Calculations on CaPt2Au4 (I4/mmm) with r2SCAN meta-GGA yield a permittivity at 633 nm (ε1) of -6.5 and a permittivity at 633 nm (ε2) of 16.

With r2SCAN+rVV10, we obtain for NbRhTe5 (Cmcm) a permittivity at 633 nm (ε1) of 5.3 and a permittivity at 633 nm (ε2) of 13.

Calculations on HfTi3Ru4 (Pmmm, #47) with r2SCAN meta-GGA yield a permittivity at 633 nm (ε1) of 21 and a permittivity at 633 nm (ε2) of 36.

Calculations on Ag2MgCl5 (C2/m, #12) with r2SCAN+rVV10 yield a permittivity at 633 nm (ε1) of 2.5 and a permittivity at 633 nm (ε2) of 1.1.

With r2SCAN meta-GGA, we obtain for Mg4In3 (I4/mmm, #139) a permittivity at 633 nm (ε1) of -35 and a permittivity at 633 nm (ε2) of 20.

With r2SCAN meta-GGA, we obtain for Sc2Pd3Ag3 (P6_3/mmc, #194) a permittivity at 633 nm (ε1) of 3.6 and a permittivity at 633 nm (ε2) of 28.

With r2SCAN meta-GGA, we obtain for Ta6Ga5 (P6_3/mmc, #194) a permittivity at 633 nm (ε1) of 4.0 and a permittivity at 633 nm (ε2) of 23.

Calculations on Rh2NbIn (P4/mmm, #123) with r2SCAN meta-GGA yield a permittivity at 633 nm (ε1) of -0.19 and a permittivity at 633 nm (ε2) of 25.

With r2SCAN meta-GGA, we obtain for V2Ir5Pt (Amm2, #38) a permittivity at 633 nm (ε1) of 15 and a permittivity at 633 nm (ε2) of 53.

With r2SCAN meta-GGA, we obtain for Ca6PdPt2 (Immm, #71) a permittivity at 633 nm (ε1) of -11 and a permittivity at 633 nm (ε2) of 16.

Calculations on NbMoB (Cmcm, #63) with r2SCAN meta-GGA yield a permittivity at 633 nm (ε1) of 6.3 and a permittivity at 633 nm (ε2) of 26.

With r2SCAN meta-GGA, we obtain for Ca2CoIr3 (R-3m) a permittivity at 633 nm (ε1) of -8.9 and a permittivity at 633 nm (ε2) of 26.

Calculations on Zr5Al (P4/mmm) with r2SCAN meta-GGA yield a permittivity at 633 nm (ε1) of -4.3 and a permittivity at 633 nm (ε2) of 19.

Calculations on IrCu5Al6 (Immm, #71) with r2SCAN meta-GGA yield a permittivity at 633 nm (ε1) of -6.9 and a permittivity at 633 nm (ε2) of 29.

Calculations on BiMgO3 (Pnma, #62) with r2SCAN meta-GGA yield a permittivity at 633 nm (ε1) of 6.6 and a permittivity at 633 nm (ε2) of 1.9.

With r2SCAN meta-GGA, we obtain for Mg2NiPt (Cmmm, #65) a permittivity at 633 nm (ε1) of -8.1 and a permittivity at 633 nm (ε2) of 17.